Sn(NMe2)4 adsorbed on hydroxylated monoclinic ZrO2(-111), with 4.5 bridging OH per nm², coverage 0.75 per nm², intact; r2SCAN+rVV10 (remark: a bond of the surface opens); slab deformation energy: 0.90 eV; adsorbate strain energy (distortion/interaction analysis): 1.39 eV; adsorbate-slab interaction energy, excluding deformation energies: -4.57 eV; dispersion component of the adsorption energy from the nonlocal correlation functional: -0.99 eV
reaction Rh(acac)(CO)2* → Rh(acac)(CO)* + CO* on Rh(111) precovered with 5.1 H per nm², 1.57 nm² cell, acac: acetylacetonate; harmonic transition-state theory on r2SCAN+rVV10//rev-vdW-DF2 (remark: the same calculation in rev-vdW-DF2 missed its lab check on clean surfaces' barriers; the slab's lower magnetic state isn't used; may be too fast, as any rise to the separated fragments isn't counted); log10 of the rate constant of the forward reaction in s⁻¹ at 200 °C: 10.1; log10 of the rate constant of the forward reaction in s⁻¹ at 300 °C: 10.7; log10 of the rate constant of the forward reaction in s⁻¹ at 400 °C: 11.0; log10 of the reactive sticking coefficient at 300 °C, neglecting site blocking by the layer: 0.0
first transition state in the aqueous cleavage of the Si-Si bond of Si(SiH3)2(OH)-SiH3 (a cluster model of silicon) by OH⁻, 1 further explicit water, etchant at 1 mol/L, associative path; at this point: Si-O forms and H transfer; B3LYP-D4/C-PCM; r(Si–Si_leaving): 2.342 Å; magnitude of the unstable-mode frequency: 103 cm⁻¹; Si-O distance (forming bond): 2.560 Å; entering group–reaction centre–leaving group angle: 77 °
HF on bare NiSi(010), Miller indices referred to the Pnma cell with b as the short axis, coverage 0.89 per nm², reacted: split into F (on Si) and H (on Si), 1 F-H bond opened; r2SCAN+rVV10 (remark: not checked against measurements; the thin slab distorts; the surface is metastable, as it has a lower form; other products may be lower); reactive adsorption energy from the gas (negative if exothermic): -2.55 eV
TiN(111) with a complete O monolayer at the would-be N positions and 1/3 ML of H bound to O, N atom (in C4H12N, which has no bond to the surface; bonded to 3 H and C; donating 2 H bonds to O) of reacted BuNH2 (turned into C4H12N (with H from the slab, with no bond to the surface)), adsorption density 1.08 nm⁻²; r2SCAN ΔSCF on r2SCAN+rVV10 geometries (remark: not checked against measurements; an idealized termination; other products may be lower); initial-state part of the N 1s shift (relative to N bonded to 2 H and C in gaseous BuNH2, after adding the adsorbate-free surface's work function): 3.21 eV
Si_3≡Si• defect near the interface of the ZrO2/SiO2/Si(001) stack, 0.7 Å deep in Si, interface 4, bottom Si(001)/SiO2 interface; TASK (remark: one site in one model; shallow levels aren't counted); stable charge state at the Si VBM: 0.00 e; equilibrium charge state at E_F = E_C in Si: -1 e
hydrolysis of Si(OH)F2–OSiH3 (a cluster mimicking SiO2) at the Si–O bond promoted by NH3(aq), 3 extra explicit H2O, [etchant] = 1 M, associative pathway; PBE0-D3(BJ)/SMD//B3LYP-D4 (remark: this method missed its lab check); complexation free energy at 25 °C (reactant complex minus separated reactants): -12.2 kJ/mol; activation free energy ΔG‡ from the isolated reactants to TS1 at 25 °C (H transfer with formation of the Si-O bond): 36.1 kJ/mol; ΔG(separated reactants → intermediate adduct) at 25 °C: -18.7 kJ/mol; ΔG_TS2 relative to the free reactants (Si-O breaking, T = 25 °C): 36.9 kJ/mol; Gibbs energy ΔG of the post-reactive complex relative to the reactants at infinite separation (25 °C): -3.3 kJ/mol
*WBr2 → *WBr + *Br over W(110); RPBE//rev-vdW-DF2 (remark: this method puts whole depositions too far uphill); reaction energy with each species adsorbed separately: -0.17 eV
gaseous AsMe2(iPr)⁺, doublet, cation of: isopropyldimethylarsine; ωB97X-D3(BJ); zero-point vibrational energy: 4.605 eV
bare ruthenium(0001), tris(dimethylamino)silane adsorbed on a full inhibitor layer of (dimethylamino)trimethylsilane (bound by SiMe3(NMe2) → SiC5H14N* + ½ H2; 1.9 per nm²), less one molecule per cell,, in-plane cell area 1.57 nm²; r2SCAN+rVV10; minimum interatomic distance between H of the adsorbed molecule and Ru of the substrate surface: 1.77 Å; precursor Si height relative to the top of the undisturbed layer (highest heavy atom): -1.2 Å; net charge of the adsorbed molecule by Bader charge analysis: 0.05 e
SiOCH3(ads) → CH3O(ads) + Si(ads) on Si-terminated NbSi2(10-12); RPBE//rev-vdW-DF2 (remark: not checked against measurements); reaction energy with each species adsorbed separately: 0.11 eV
H_i defect in amorphous In-Ga-Zn oxide, cation ratio In:Ga:Zn = 1:1:4, mean over samples, E_F = E_CBM, vs. ½H2; HSE06 (relaxed in HSE06) (remark: a learned potential made the glass; the activation energy is too high, to judge by measurements); E_f + E_m (lowest formation energy, long-range migration barrier), q = +1: 0.32 eV
cubic C (No. 227), stretched along [210], otherwise unconstrained; PBEsol (remark: the same calculation in r2SCAN missed its lab check; in r2SCAN an instability sets in before the peak); tensile σ_ideal (first true-stress peak): 130.1 GPa
aqueous [Mg(H3SiO4)(H2O)5]⁺, octahedral, singlet, ligand bound by 1 O, protonated at O ×3; ligand, in any protonation state: silicate; ωB97M-V/SMD//B3LYP-D4 with no outer waters; Wiberg bond order between magnesium and the coordinating oxygen of the ligand: 0.12; Wiberg bond index between magnesium and the aqua ligand: 0.09
MeSO3H adsorbed on Si(100)-(2×1), with one H on each dimer atom, molecular adsorption, coverage 0.85 nm⁻²; RPBE-D3//r2SCAN+rVV10 (remark: not checked against measurements); E_ads (negative for stable adsorption): -0.37 eV
the aqueous cleavage of the B-O bond of [B(OH)F2-OSiH3]⁻ (a cluster model of borosilicate glass) by F⁻, 3 further explicit waters, etchant at 1 mol/L, dissociative path; LC-ωPBE-D3(BJ)/SMD//B3LYP-D4 (remark: this method missed its lab check; continuum solvation is poor at so high a charge); activation free energy at 25 °C (largest rise from the reactants or any earlier minimum): 138.6 kJ/mol; log10 of the reaction rate per bond in 1/s from the Eyring equation at 25 °C with 1 M etchant: -11.5
amorphous oxide with a metal composition of In:Ga:Zn = 5:1:6, Zn atom (bonded to 5 O; 3.70 Å from the defect) at an O vacancy (charge +2; the missing O was bonded to 1 In, 1 Ga and 2 Zn; nearest metals In at 2.2 Å, Zn at 2.6 Å, Zn at 2.8 Å, Ga at 2.9 Å and Zn at 3.0 Å); r2SCAN (remark: not checked against measurements; a learned potential made the glass; the structure isn't a minimum in HSE06; without the cell's charged background, about 0.2 eV higher per unit of positive charge; with the core hole its sign may differ); initial-state chemical shift of the Zn 1s binding energy from its mean in the defect-free film: 0.14 eV; Zn 1s binding energy shift without final-state effects, relative to the same atom in the absence of the defect: 0.18 eV
halite-type Ga0.75Sc0.25N with aluminum replacing 16.7% of the host cations, cell and ions relaxed to zero stress, single Ga28Sc12Al8N48 SQS cell; r2SCAN; lattice parameter a: 4.272 Å
MoBr4(g) + 2 H2(g) → Mo(s) + 4 HBr(g); RPBE//rev-vdW-DF2 (remark: this method missed its lab check, putting depositions too far uphill); reaction energy (electronic): 1.04 eV; Gibbs free energy of reaction at 200 °C and 1 bar partial pressure of each gas: 0.39 eV; Gibbs free energy of reaction at 300 °C and 1 bar partial pressure of each gas: 0.26 eV; Gibbs free energy of reaction at 400 °C and 1 bar partial pressure of each gas: 0.14 eV
OH-terminated amorphous SiO2 (4.1 OH nm⁻²), reaction MoCl5 → MoCl4* + Cl*, in-plane cell area 1.45 nm²; rev-vdW-DF2//r2SCAN+rVV10 (remark: not checked against measurements; one patch of a glass that a learned potential made; the slab has a lower form); energy of the adsorbed products relative to the separated reactants: -0.88 eV
single Cu adatom at a B step (with a triangular microfacet) of fcc Co(111); transition-state theory on RPBE (remark: the same calculation in r2SCAN+rVV10 missed its lab check on barriers); ledge-diffusion hop rate per path along the step bottom at 25 °C: 5e+07 s⁻¹; ledge-diffusion hop rate per path along the step bottom at 100 °C: 4.1e+08 s⁻¹; ledge-diffusion hop rate per path along the step bottom at 250 °C: 4.5e+09 s⁻¹; ledge-diffusion hop rate per path along the step bottom at 400 °C: 1.7e+10 s⁻¹
reaction Cu(dmap)* + H* → Cu* + Hdmap* on Al-terminated θ-CuAl2(001), Hdmap: 1-dimethylamino-2-propanol, dmap: 1-dimethylamino-2-propoxide; optB88-vdW//rev-vdW-DF2 (remark: the same calculation in rev-vdW-DF2 missed its lab check; the saddle is only one stage's, and another may be higher; DFT didn't follow the whole path); E_a relative to separately adsorbed reactants: 1.87 eV
bixbyite In2O3 (Ia-3), C on O's site next to interstitial H, charge +1, atom: O with 1 C at 1.50 Å and 2 In at 2.19 to 2.21 Å, 1.5 Å from the defect; HSE06 ΔSCF on r2SCAN geometries (remark: such values missed their lab check); O 1s BE shift vs. pristine crystal: 1.29 eV
low-density a-InGaZnO4 (ρ = 5.53 g/cm³), Ga atom (with a share of the trapped electrons; neighbours O at 1.88, 1.92 and 1.95 Å; nearest metal Zn at 2.44 Å; 4.25 Å from the defect) at an O vacancy holding one H (charge -1; as H on metal; the missing O was bonded to 2 In and 1 Zn; nearest metals In at 2.0 Å, In at 2.1 Å, Zn at 2.7 Å, Zn at 3.5 Å and In at 3.6 Å); LAK ΔSCF on r2SCAN geometries (remark: not checked against measurements; a learned potential made the glass; it may ionize in a larger cell; metals trap two of the electrons, and in HSE06 such forms are almost never as stable as charge +1; without the cell's charged background, about 0.2 eV higher per unit of positive charge); Ga 2p core-level binding energy shift relative to the Ga average in the defect-free film: -0.96 eV
gas-phase ion-pair formation e⁻ + GaH(OEt) → Ga(OEt)⁺ + H⁻ + e⁻; CCSD(T)//ωB97X-D3(BJ) (remark: not checked against measurements); thermodynamic energy threshold E_thr at 0 K: 9.33 eV
AuCd3 (P63cm), r2SCAN structure; LAK + Boltzmann transport with a constant relaxation time (remark: the same calculation in r2SCAN missed its lab check on Hall coefficients for a constant mean free path); normal Hall coefficient at 295 K (low field along a, negative for n-type conduction): 2.30 ×10⁻¹⁰ m³/C; ordinary weak-field Hall coefficient at 295 K with the field along the c axis (negative for electron-like carriers): -0.278 ×10⁻¹⁰ m³/C; ordinary Hall effect (OHE) coefficient averaged over orientations at 295 K (weak field, negative for electrons): 1.44 ×10⁻¹⁰ m³/C
amorphous Ga-Zn oxide (Ga:Zn = 1:1), Zn atom (bonded to 5 O; 3.70 Å from the defect) at an O vacancy holding one H (charge -1; as H on metal; the missing O was bonded to 1 Ga and 3 Zn; nearest metals Ga at 1.5 Å, Zn at 1.7 Å, Zn at 1.8 Å, Zn at 2.0 Å and Ga at 3.3 Å); HSE06 on r2SCAN geometries (remark: such values missed their lab check; a learned potential made the glass; metals trap two of the electrons, and in HSE06 such forms are almost never as stable as charge +1); ⁶⁷Zn quadrupolar coupling constant C_Q: -18.6 MHz
gaseous AlCl2(NHMe)⁻, doublet, anion of: dichloro(methylamido)aluminium; ωB97X-D3(BJ); zero-point vibrational energy: 1.526 eV
gaseous BMe(OEt), name: ethoxo(methyl)boron; binary-encounter-Bethe (BEB) theory on Hartree-Fock orbitals with an ωB97M-V threshold (remark: not checked against measurements); k_ion (Maxwellian electrons, k_BT = 2 eV): 4.9e-16 m³/s; k_ion (Maxwellian electrons, k_BT = 3 eV): 2.7e-15 m³/s; k_ion (Maxwellian electrons, k_BT = 5 eV): 1.5e-14 m³/s; k_ion (Maxwellian electrons, k_BT = 10 eV): 7.6e-14 m³/s
gas-phase dissociative ionization e⁻ + GaH2(NEt2) → GaH2 + NEt2⁺ (rearranged) + 2 e⁻; CCSD(T)//ωB97X-D3(BJ) (remark: not checked against measurements); thermodynamic energy threshold E_thr at 0 K: 8.65 eV
MoO2(ads) → MoO(ads) + O(ads) on tetragonal MoSi2(112) (Si termination, O precoverage 12.1 nm⁻²), slab cell with a surface area of 1.24 nm²; rev-vdW-DF2 (remark: this method puts whole depositions too far uphill; the surface itself rearranges; the layer rearranges into a higher form than its reference, and a lower one may exist; an adsorbed atom has sunk below the surface; the layer has a lower arrangement that the search missed; may include a further rebuilding of the surface; the products may have a lower form, or attract); reaction energy with each species adsorbed separately: 0.31 eV
gaseous Pt(CO)2(PH3), name: dicarbonyl(phosphine)platinum; ωB97X-D3(BJ); zero-point vibrational energy: 1.179 eV